Calculations on R-3m NiBr2(0001) on P213 FeSi(100) with r2SCAN+rVV10 with HSE06 band edges yield a valence offset (film less substrate) of -1.62 eV and a conduction offset (film less substrate) of 0.21 eV.

Calculations on LuB2 on Si(111) with r²SCAN yield an interface energy of 1.00 J/m².

With r2SCAN with HSE06 band edges, we obtain for the Si(111)–Pt interface an electron barrier of 0.66 eV and a hole barrier of 0.45 eV. When Pt on Si is measured, the Schottky barrier for electrons is 0.9 eV (300 K, n-type, approximate) and the Schottky barrier for holes is 0.25 eV (300 K, p-type).

With r2SCAN+rVV10 with HSE06 band edges, we obtain for LaLuO3(100) on a GaAs(110) substrate a valence offset (film less substrate) of -2.73 eV and a conduction offset (film less substrate) of 2.52 eV.

Calculations on the calcite-structured MgCO3(10−14)/Cu(001) interface with r2SCAN+rVV10 (remark: this method failed a lab check: a work of adhesion's change between two substrates) yield a work of separation of 0.51 J/m², a work of adhesion (at most twice the metal's surface energy) of 0.51 J/m² and a contact angle of 138 degrees.

Calculations on Mg3P2O8(011) on NdNbO4(010) with r2SCAN+rVV10 yield a work of separation of 0.84 J/m², a shortest distance across of 1.97 Å and an interface dipole of 0.55 eV.

With r2SCAN+rVV10, we obtain for a two-layer KC2H3O3 slab a work of separation of 0.21 J/m², a shear stiffness of 18.4 GPa/nm and a gap between the layers' outermost nuclei of 0.422 Å.

With r2SCAN+rVV10, we obtain for AlTi4N3(0001) on InGaP2(100) [zincblende (110)] a shortest distance across of 2.35 Å and an interface dipole of 0.29 eV.

With r2SCAN+rVV10 with HSE06 band edges, we obtain for Fd-3m NdPt2(100) on I-42d ZnSnAs2(100) (remark: this method failed a lab check: a barrier's change between two metals on one substrate; 4f levels left out) an electron barrier of 0.20 eV and a hole barrier of 0.44 eV.

With r2SCAN with HSE06 band edges, we obtain for the 4H-SiC(0001)–YAu interface (remark: this method failed its lab check) an electron barrier of 1.54 eV and a hole barrier of 1.60 eV.

Calculations on R-3c Ba3W2O9(11-23) on R-3c PrAlO3(11-20) with r2SCAN+rVV10 with HSE06 band edges (remark: 4f levels left out) yield a valence offset (film less substrate) of -0.74 eV and a conduction offset (film less substrate) of -1.26 eV.

Calculations on an Al0.5Ga0.5Sb/Al0.375Ga0.625Sb heterostructure on a (001) GaSb substrate with HSE06+SOC yield an electron barrier from the first layer into the second of -0.071 eV, a hole barrier from the first layer into the second of -0.055 eV, a calculated first layer's gap of 1.184 eV and a calculated second layer's gap of 1.058 eV.